B3LYP predicts that chalcopyrite CuGaS2 (I-42d, no. 122) has a high-frequency relative permittivity of 6.44, a min ω_opt(Γ) of 80 cm⁻¹ and a maximum phonon frequency ω_max at Γ (with NAC) of 378 cm⁻¹. As measured, it has an electronic permittivity of 6.15 (chalcopyrite).

r2SCANh gives SrNb2O6 (Pnma, no. 62) a high-frequency relative permittivity of 4.61, a min ω_opt(Γ) of -62 cm⁻¹ and a maximum phonon frequency ω_max at Γ (with NAC) of 897 cm⁻¹.

HSE06 hybrid DFT predicts that Sn2MoO6 (Cmmm, no. 65) has a high-frequency relative permittivity of 4.65, a min ω_opt(Γ) of -333 cm⁻¹ and a maximum phonon frequency ω_max at Γ (with NAC) of 777 cm⁻¹.

r2SCANh predicts that SrIn2O4 (P63, no. 173) has a high-frequency relative permittivity of 3.53, a min ω_opt(Γ) of -82 cm⁻¹ and a maximum phonon frequency ω_max at Γ (with NAC) of 779 cm⁻¹.

r2SCANh predicts that CaAg2SiSe4 (I222, no. 23) has a high-frequency relative permittivity of 6.33, a min ω_opt(Γ) of 37 cm⁻¹ and a maximum phonon frequency ω_max at Γ (with NAC) of 433 cm⁻¹.

r2SCANh gives Al8SbAs7 (F-43m) a high-frequency relative permittivity of 8.14, a min ω_opt(Γ) of 70 cm⁻¹ and a maximum phonon frequency ω_max at Γ (with NAC) of 398 cm⁻¹.

r2SCAN0 predicts that type-I clathrate Ge19Sb4I4 has a high-frequency relative permittivity of 14.40, a min ω_opt(Γ) of 58 cm⁻¹ and a maximum phonon frequency ω_max at Γ (with NAC) of 288 cm⁻¹.

r2SCAN meta-GGA predicts that AgMgGaSe3 (Cm, no. 8) has a high-frequency relative permittivity of 6.31.